formula; space group; case; theory; result
Mg4CdSe5; P3m1, #156; evaluated at temperature T = 300 K; r²SCAN+rVV10; "median speed of the phonons responsible for heat conduction along the hardest heat-flow direction 1.9 km s⁻¹; median phonon scattering time for heat-carrying modes in the direction of poorest heat conduction 93 ps"
MoSeS; P-3m1; at 600 K; r²SCAN+rVV10; "median speed of the phonons responsible for heat conduction along the hardest heat-flow direction 1.6 km s⁻¹; median phonon scattering time for heat-carrying modes in the direction of poorest heat conduction 54 ps"
NiPt2Se6; C2/m; at 300 K; r²SCAN+rVV10; "median group velocity vg of the heat carriers in the direction of maximum thermal conductivity 2.1 km s⁻¹; τ_median of heat carriers along the axis of largest κ 41 ps"
KSrNb2O6F; Immm; at 300 K; r²SCAN; "median group velocity vg of the heat carriers in the direction of maximum thermal conductivity 2.7 km s⁻¹; τ_median of heat carriers along the axis of largest κ 1.5 ps"
Dy2OS2; Pnma, #62; evaluated at temperature T = 300 K; r²SCAN; "median group velocity vg of the heat carriers in the direction of maximum thermal conductivity 1.8 km s⁻¹; τ_median of heat carriers along the axis of largest κ 10 ps"
Pa2N3Cl; C2/m, #12; evaluated at temperature T = 300 K; r²SCAN+rVV10; "median speed of the phonons responsible for heat conduction along the hardest heat-flow direction 1.4 km s⁻¹; median phonon scattering time for heat-carrying modes in the direction of poorest heat conduction 67 ps"
ZnTaO3F; P-1, #2; evaluated at temperature T = 300 K; r²SCAN; "median speed of the phonons responsible for heat conduction along the hardest heat-flow direction 1.3 km s⁻¹; median phonon scattering time for heat-carrying modes in the direction of poorest heat conduction 3.2 ps"
4H-SnSe2; P63mc; at 600 K; r²SCAN+rVV10; "median group velocity vg of the heat carriers in the direction of maximum thermal conductivity 2.0 km s⁻¹; τ_median of heat carriers along the axis of largest κ 4.8 ps"
RbTbCdTe3; Cmcm; at 300 K; r²SCAN+rVV10; "median speed of the phonons responsible for heat conduction along the hardest heat-flow direction 0.84 km s⁻¹; median phonon scattering time for heat-carrying modes in the direction of poorest heat conduction 17 ps"
SrMnSeO6; P312, #149; evaluated at temperature T = 300 K; r²SCAN+U; "median speed of the phonons responsible for heat conduction along the hardest heat-flow direction 2.2 km s⁻¹; median phonon scattering time for heat-carrying modes in the direction of poorest heat conduction 14 ps"
SrZnOTe; P63mc; at 300 K; r²SCAN; "median group velocity vg of the heat carriers in the direction of maximum thermal conductivity 1.5 km s⁻¹; τ_median of heat carriers along the axis of largest κ 11 ps"
CdGa4P4S; R3m; at 600 K; r²SCAN; "median speed of the phonons responsible for heat conduction along the hardest heat-flow direction 2.6 km s⁻¹; median phonon scattering time for heat-carrying modes in the direction of poorest heat conduction 39 ps"